Relaxed structures from a DFT study of a C dangling bond (backed by three C) near the interface of SiO2 on diamond(111)

They can include metastable forms and reference structures, such as a clean host or a free molecule. Learned potentials proposed many of the starting structures, and made any amorphous part.

A periodic cell (C400H7O132Si48, charge -1), relaxed in HSE06:
587
Lattice="11.3272 10.8996 0 -8.8101 10.8996 0 0.5318 0.5294 20.6019" pbc="T T T"
C -1.108 2.307 0.747
C 1.389 2.316 0.727
C -2.375 4.477 0.711
C 2.638 4.502 0.744
C -3.649 6.676 0.727
C 1.374 6.658 0.7
C 3.896 6.686 0.743
C 6.42 6.676 0.727
C -2.395 8.833 0.722
C 0.127 8.837 0.691
C 7.674 8.833 0.723
C 2.659 8.854 0.701
C -8.674 11.028 0.712
C -6.146 11.026 0.729
C -3.642 11.009 0.679
C -1.124 11.022 0.703
C 1.395 11.029 0.712
C 3.923 11.026 0.73
C 6.426 11.009 0.68
C 8.945 11.022 0.704
C -4.901 13.211 0.695
C -2.383 13.203 0.7
C 0.151 13.207 0.747
C 2.648 13.216 0.728
C 5.167 13.211 0.695
C 7.685 13.203 0.699
C -3.646 15.396 0.712
C -1.116 15.377 0.712
C 3.896 15.402 0.745
C 6.422 15.396 0.713
C 2.632 17.557 0.701
C 5.154 17.586 0.743
C 1.386 19.736 0.692
C 3.917 19.753 0.702
C 0.131 4.483 0.772
C -1.139 6.642 0.752
C -4.904 8.845 0.754
C 5.165 8.845 0.754
C 1.39 15.383 0.772
C 0.119 17.541 0.753
C 0.139 1.579 1.237
C 3.909 3.766 1.228
C -2.395 5.93 1.231
C 2.638 5.949 1.23
C -6.161 8.13 1.246
C -3.651 8.121 1.246
C -1.133 8.111 1.231
C 1.392 8.119 1.201
C 3.908 8.13 1.246
C 6.418 8.121 1.247
C -7.416 10.301 1.245
C -4.896 10.294 1.233
C -2.385 10.295 1.232
C 0.133 10.294 1.203
C 2.653 10.301 1.245
C 5.173 10.294 1.233
C 7.684 10.294 1.233
C 10.202 10.294 1.204
C -6.156 12.481 1.229
C -3.643 12.474 1.185
C -1.123 12.474 1.23
C 1.398 12.479 1.237
C 3.912 12.481 1.229
C 6.426 12.474 1.186
C 8.946 12.474 1.23
C -2.387 14.66 1.217
C 5.167 14.666 1.229
C 7.681 14.659 1.217
C -1.136 16.83 1.232
C 3.897 16.849 1.23
C 0.126 19.011 1.232
C 2.65 19.018 1.202
C -1.119 3.761 1.262
C 1.384 3.765 1.265
C 0.128 5.928 1.26
C 5.161 5.946 1.254
C 0.14 14.661 1.263
C 2.642 14.665 1.266
C 1.387 16.828 1.262
C 6.42 16.846 1.254
C -3.643 12.477 2.749
C 6.425 12.476 2.749
C 0.137 1.578 2.773
C -1.13 3.758 2.786
C 1.393 3.758 2.789
C -2.392 5.932 2.772
C 0.133 5.941 2.785
C 2.642 5.945 2.772
C 5.164 5.941 2.781
C -6.166 8.124 2.777
C -3.642 8.118 2.777
C -1.127 8.118 2.769
C 1.391 8.119 2.756
C 3.902 8.124 2.777
C 6.427 8.118 2.778
C -7.417 10.3 2.775
C -4.896 10.305 2.77
C -2.385 10.299 2.768
C 0.133 10.294 2.754
C 2.651 10.3 2.775
C 5.172 10.305 2.771
C 7.683 10.298 2.768
C 10.201 10.293 2.756
C -6.157 12.482 2.77
C -1.127 12.475 2.766
C 1.396 12.478 2.773
C 3.911 12.482 2.77
C 8.941 12.475 2.766
C -4.901 14.66 2.768
C -2.387 14.658 2.764
C 0.129 14.658 2.787
C 2.651 14.658 2.79
C 5.167 14.66 2.769
C 7.681 14.658 2.764
C -1.133 16.832 2.774
C 1.391 16.84 2.786
C 3.9 16.845 2.772
C 6.422 16.84 2.781
C 0.132 19.017 2.77
C 2.649 19.019 2.757
C 0.132 3.03 3.293
C 2.652 3.033 3.289
C -3.647 5.21 3.285
C -1.129 5.211 3.29
C 1.391 5.214 3.295
C 3.904 5.214 3.283
C -4.904 7.395 3.288
C -2.386 7.39 3.283
C 0.134 7.394 3.282
C 2.646 7.396 3.282
C 5.163 7.395 3.287
C -6.158 9.576 3.286
C -3.642 9.574 3.284
C -1.125 9.571 3.277
C 1.39 9.571 3.273
C 3.91 9.576 3.286
C 6.427 9.573 3.285
C 8.944 9.571 3.278
C 0.133 11.748 3.274
C 10.201 11.748 3.275
C -7.416 11.753 3.284
C -4.898 11.755 3.278
C -2.386 11.752 3.274
C 2.652 11.754 3.285
C 5.17 11.755 3.279
C 7.683 11.752 3.275
C -3.643 13.93 3.274
C -1.13 13.929 3.284
C 1.391 13.93 3.295
C 3.91 13.933 3.29
C 6.425 13.93 3.273
C 8.939 13.929 3.283
C -2.389 16.109 3.286
C 0.129 16.111 3.293
C 2.649 16.114 3.296
C 5.162 16.114 3.283
C -1.127 18.29 3.285
C 1.392 18.294 3.284
C 3.905 18.296 3.283
C 2.649 20.471 3.275
C 0.132 3.03 4.824
C 2.652 3.033 4.825
C -3.646 5.21 4.819
C -1.128 5.212 4.82
C 1.393 5.214 4.826
C 3.906 5.212 4.819
C -4.903 7.393 4.82
C -2.384 7.392 4.817
C 0.135 7.395 4.819
C 2.648 7.394 4.818
C 5.165 7.394 4.819
C -6.159 9.576 4.82
C -3.642 9.575 4.817
C -1.124 9.573 4.815
C 1.39 9.572 4.812
C 3.91 9.576 4.82
C 6.427 9.574 4.819
C 8.944 9.572 4.817
C 0.131 11.749 4.812
C 10.2 11.748 4.814
C -7.418 11.753 4.819
C -4.899 11.756 4.819
C -2.386 11.753 4.815
C 2.651 11.754 4.82
C 5.169 11.756 4.819
C 7.682 11.752 4.815
C -3.644 13.93 4.818
C -1.13 13.93 4.82
C 1.39 13.93 4.826
C 3.91 13.933 4.826
C 6.424 13.929 4.817
C 8.938 13.929 4.819
C -2.387 16.11 4.82
C 0.131 16.112 4.824
C 2.65 16.114 4.827
C 5.163 16.112 4.82
C -1.125 18.291 4.819
C 1.393 18.294 4.821
C 3.906 18.294 4.817
C 2.648 20.471 4.814
C -1.129 2.3 5.33
C 1.392 2.305 5.334
C -2.388 4.485 5.328
C 0.133 4.485 5.33
C 2.651 4.487 5.337
C -3.644 6.667 5.329
C -1.125 6.666 5.328
C 1.393 6.668 5.334
C 3.907 6.664 5.33
C 6.423 6.667 5.329
C -4.9 8.847 5.328
C -2.383 8.848 5.326
C 0.135 8.846 5.329
C 2.648 8.847 5.326
C 5.169 8.847 5.329
C 7.686 8.847 5.329
C -6.159 11.029 5.331
C -3.642 11.028 5.33
C -1.127 11.025 5.328
C 1.39 11.025 5.325
C 3.909 11.029 5.331
C 6.426 11.028 5.33
C 8.941 11.024 5.329
C -4.901 13.207 5.337
C -2.386 13.204 5.332
C 0.129 13.199 5.329
C 2.649 13.205 5.336
C 5.166 13.207 5.338
C 7.682 13.202 5.331
C -3.646 15.383 5.331
C -1.129 15.385 5.332
C 1.391 15.386 5.335
C 3.908 15.387 5.339
C 6.421 15.383 5.329
C 0.133 17.565 5.333
C 2.653 17.568 5.334
C 5.165 17.564 5.33
C 1.394 19.745 5.332
C 3.907 19.747 5.327
C 2.649 21.924 5.326
C -1.13 2.3 6.866
C 1.391 2.305 6.87
C -2.386 4.485 6.858
C 0.133 4.486 6.861
C 2.652 4.487 6.876
C -3.641 6.667 6.863
C -1.124 6.665 6.861
C 1.394 6.667 6.87
C 3.909 6.664 6.867
C 6.429 6.667 6.861
C -4.899 8.848 6.86
C -2.381 8.849 6.861
C 0.137 8.845 6.867
C 2.65 8.847 6.86
C 5.171 8.848 6.861
C 7.688 8.847 6.864
C -6.161 11.029 6.867
C -3.643 11.028 6.866
C -1.128 11.025 6.868
C 1.39 11.025 6.861
C 3.908 11.029 6.867
C 6.426 11.027 6.867
C 8.941 11.023 6.87
C -4.903 13.207 6.88
C -2.386 13.204 6.872
C 0.129 13.202 6.863
C 2.648 13.206 6.873
C 5.163 13.207 6.88
C 7.681 13.202 6.87
C -3.644 15.384 6.869
C -1.126 15.387 6.864
C 1.389 15.387 6.867
C 3.907 15.388 6.878
C 6.422 15.384 6.867
C 0.134 17.562 6.868
C 2.652 17.566 6.869
C 5.166 17.563 6.867
C 1.395 19.742 6.87
C 3.907 19.746 6.861
C 2.648 21.924 6.862
C 0.131 1.575 7.378
C -1.128 3.756 7.363
C 1.392 3.76 7.375
C -2.387 5.94 7.371
C 0.138 5.939 7.373
C 2.65 5.941 7.391
C 5.172 5.937 7.377
C -6.161 8.118 7.364
C -3.634 8.126 7.373
C -1.123 8.118 7.368
C 1.398 8.117 7.387
C 3.907 8.118 7.363
C 6.435 8.124 7.374
C -7.421 10.301 7.372
C -4.898 10.301 7.371
C -2.386 10.301 7.381
C 0.134 10.297 7.376
C 2.646 10.301 7.371
C 5.169 10.301 7.372
C 7.682 10.299 7.384
C 10.202 10.296 7.379
C -6.165 12.48 7.391
C -3.644 12.48 7.388
C -1.129 12.475 7.387
C 1.388 12.476 7.379
C 3.902 12.481 7.393
C 6.422 12.478 7.386
C 8.938 12.473 7.387
C -4.903 14.662 7.395
C -2.383 14.66 7.375
C 0.131 14.652 7.371
C 2.647 14.662 7.381
C 5.162 14.662 7.395
C 7.682 14.658 7.37
C -1.132 16.842 7.378
C 1.4 16.841 7.381
C 3.907 16.842 7.392
C 6.429 16.836 7.375
C 0.136 19.014 7.374
C 2.656 19.015 7.388
C 0.127 1.577 8.917
C -1.128 3.764 8.886
C 1.388 3.76 8.904
C -2.377 5.935 8.905
C 0.13 5.934 8.906
C 2.65 5.942 8.942
C 5.182 5.94 8.914
C -6.155 8.13 8.885
C -3.63 8.126 8.911
C -1.121 8.115 8.895
C 1.401 8.114 8.939
C 3.914 8.13 8.885
C 6.441 8.122 8.912
C -7.414 10.293 8.903
C -4.909 10.297 8.9
C -2.387 10.301 8.927
C 0.132 10.295 8.913
C 2.654 10.294 8.902
C 5.159 10.296 8.9
C 7.682 10.298 8.93
C 10.201 10.293 8.917
C -6.169 12.48 8.94
C -3.649 12.481 8.929
C -1.128 12.48 8.936
C 1.384 12.481 8.918
C 3.897 12.481 8.942
C 6.417 12.479 8.927
C 8.938 12.475 8.937
C -4.903 14.662 8.948
C -2.378 14.662 8.906
C 0.131 14.694 8.905
C 2.641 14.663 8.912
C 5.161 14.662 8.948
C 7.685 14.659 8.898
C -1.09 16.819 8.927
C 1.362 16.818 8.927
C 3.903 16.841 8.944
C 6.435 16.84 8.912
C 0.137 19.009 8.903
C 2.656 19.01 8.94
C 0.117 3.034 9.405
C -3.629 5.215 9.429
C -1.124 5.209 9.387
C 1.38 5.215 9.44
C 3.916 5.219 9.445
C -4.884 7.412 9.381
C -2.377 7.382 9.425
C 0.14 7.379 9.426
C 5.186 7.412 9.379
C -6.158 9.572 9.385
C -3.652 9.576 9.441
C -1.126 9.571 9.417
C 1.399 9.564 9.43
C 3.909 9.571 9.385
C 6.415 9.573 9.44
C 8.943 9.566 9.425
C -7.424 11.743 9.444
C -4.919 11.749 9.429
C 2.643 11.743 9.443
C 5.147 11.749 9.43
C 10.194 11.748 9.437
C 0.126 11.751 9.434
C -3.641 13.935 9.441
C -1.105 13.941 9.418
C 1.367 13.939 9.411
C 6.42 13.933 9.434
C 8.955 13.934 9.411
C -2.361 16.119 9.437
C 0.134 16.108 9.412
C 2.63 16.119 9.447
C 5.171 16.119 9.446
C -1.117 18.272 9.433
C 1.397 18.269 9.433
C 2.659 20.461 9.43
C 2.642 3.036 9.456
C 2.67 7.402 9.452
C -2.39 11.754 9.455
C 7.676 11.751 9.457
C 3.893 13.938 9.463
C 3.927 18.302 9.45
H -1.126 5.2 10.471
H -6.159 9.564 10.468
H 3.909 9.564 10.468
O 0.062 3.054 10.798
O -2.354 7.336 10.835
O 0.141 7.33 10.83
O -4.834 7.475 10.754
O 5.225 7.484 10.752
O 1.434 9.535 10.837
O -1.125 9.57 10.82
O 8.948 9.567 10.828
O -4.983 11.724 10.826
O 0.107 11.733 10.835
O 5.09 11.73 10.827
O 10.178 11.745 10.836
O -3.639 13.931 10.847
O -1.068 13.93 10.812
O 1.328 13.924 10.805
O 6.421 13.929 10.841
O 9.006 13.956 10.806
O -1.117 18.258 10.842
O 1.42 18.251 10.837
O 2.703 20.44 10.837
O 2.622 3.041 10.868
O -3.575 5.21 10.85
O 1.321 5.22 10.856
O 3.923 5.237 10.861
O 2.722 7.453 10.876
O -3.702 9.577 10.862
O 6.363 9.58 10.861
O -7.418 11.711 10.863
O -2.411 11.746 10.874
O 2.659 11.695 10.862
O 7.658 11.755 10.876
O 3.873 13.947 10.873
O -2.349 16.12 10.859
O 2.611 16.132 10.863
O 5.205 16.138 10.861
O 3.989 18.362 10.875
Si 1.321 3.742 11.502
Si 4.039 6.723 11.472
Si -1.099 8.11 11.476
Si 1.355 10.997 11.509
Si 6.356 11.049 11.529
Si -3.712 11.054 11.529
Si -2.323 14.633 11.47
Si 7.722 14.617 11.475
Si 2.555 14.66 11.495
Si 5.293 17.625 11.473
Si 0.158 18.986 11.471
Si 2.61 21.893 11.511
O 4.47 6.805 13.004
O 5.736 17.71 13.002
O 1.075 3.666 13.076
O -1.036 8.251 13.06
O 1.259 10.912 13.105
O 11.329 10.928 13.106
O -3.876 11.097 13.135
O 6.197 11.101 13.135
O -2.258 14.491 13.06
O 7.814 14.492 13.059
O 2.338 14.572 13.078
O 0.219 19.156 13.06
O -2.886 6.799 14.082
O -1.633 17.701 14.093
Si -4.508 6.563 14.174
Si 5.558 6.56 14.173
Si -1.576 7.713 14.473
Si -2.948 14.522 14.51
Si 7.118 14.52 14.514
Si -0.317 18.613 14.466
Si 0.833 3.336 14.632
O -4.027 13.314 14.646
O 6.044 13.314 14.644
Si 2.089 14.238 14.624
O 5.178 5.068 14.672
Si 1.415 11.153 14.692
Si 11.483 11.153 14.696
Si -3.922 11.686 14.656
Si 6.148 11.684 14.657
O 6.443 15.969 14.667
O 0.738 1.75 14.907
O 1.991 12.648 14.9
O -0.552 3.926 15.231
O -0.316 6.949 15.182
O 0.708 14.824 15.238
O 0.941 17.851 15.184
O 2.109 4.033 15.339
O -4.925 7.615 15.294
O 5.128 7.615 15.289
O 2.528 10.152 15.301
O -2.487 11.435 15.323
O 7.583 11.44 15.325
O 3.368 14.923 15.344
O 3.787 21.052 15.3
O -1.877 8.942 15.495
O 8.194 8.944 15.495
O 0.031 10.853 15.49
O 10.099 10.861 15.493
O -5.076 10.971 15.56
O 4.994 10.972 15.561
O -1.825 14.5 15.661
O 8.248 14.498 15.657
Si -1.448 10.431 16.005
Si 8.62 10.43 16.005
Si -1.724 4.124 16.331
Si -0.467 15.023 16.331
Si -6.323 10.274 16.352
Si 3.746 10.276 16.353
O 3.21 6.263 16.511
O 4.478 17.156 16.498
Si 2.371 4.895 16.673
Si -0.218 6.469 16.734
Si 4.414 7.327 16.686
Si 3.629 15.792 16.67
Si 1.04 17.37 16.734
Si 5.674 18.224 16.684
O -1.647 5.675 16.868
O -0.386 16.572 16.875
O 0.9 5.374 17.148
O -6.095 8.827 17.058
O 3.975 8.83 17.062
O 2.165 16.281 17.15
O -1.635 10.599 17.614
O 8.434 10.602 17.615
O -1.618 3.269 17.692
O 3.084 3.853 17.69
O -4.565 6.678 17.697
O 5.502 6.679 17.696
O 0.19 7.749 17.669
O -6.78 11.132 17.654
O 3.288 11.135 17.654
O -0.362 14.166 17.693
O 4.348 14.757 17.691
O 1.448 18.651 17.671
Si 0.556 7.856 19.245
Si -1.809 10.769 19.206
Si 8.259 10.769 19.206
Si -6.858 10.892 19.242
Si 3.211 10.894 19.241
Si 1.814 18.756 19.245
Si -1.784 3.497 19.263
Si 3.171 3.622 19.268
Si 5.662 6.54 19.277
Si -0.526 14.397 19.262
Si 4.43 14.523 19.269
Si 6.92 17.439 19.277
O 0.668 0.671 19.914
O 1.896 2.889 19.918
O -1.793 4.991 19.894
O 1.861 7.139 19.878
O -3.133 7.259 19.922
O 6.936 7.259 19.922
O -1.891 9.328 19.918
O 0.641 9.345 19.867
O 8.178 9.328 19.919
O 3.24 9.402 19.884
O -5.568 11.549 19.932
O -3.12 11.475 19.857
O -0.581 11.548 19.897
O 4.501 11.549 19.932
O 6.949 11.475 19.858
O 9.487 11.548 19.897
O 1.927 11.571 19.914
O -1.843 13.724 19.895
O 8.226 13.724 19.895
O -4.369 13.759 19.884
O 3.155 13.789 19.918
O 5.7 13.759 19.885
O -3.122 15.95 19.894
O -0.535 15.891 19.895
O 6.948 15.949 19.894
O 3.12 18.039 19.879
O 1.9 20.244 19.868
O 4.499 20.301 19.885
O -0.511 2.849 19.963
O 3.122 5.071 19.952
O -0.639 7.099 19.971
O 4.415 7.277 19.952
O 0.747 13.749 19.963
O 4.382 15.971 19.953
O 0.619 17.999 19.972
O 5.674 18.177 19.953
H 0.664 5.009 20.29
H -4.372 9.371 20.271
H 5.697 9.371 20.272
H 1.922 15.91 20.291
